Simulation summary

formula; symmetry; system; method; lattice constant a [Å]; lattice constant b [Å]; lattice constant c [Å]; density [g/cm³]; mean distance to the nearest neighbour [Å]; shortest distance from Co to its first shell of neighbours [Å]
Al6Co2RhRu3; Cmmm, orthorhombic; under biaxial strain of +0.8% in the (001) plane; r2SCAN meta-GGA; 5.889; 17.65; 2.948; 7.431; 2.531; 2.513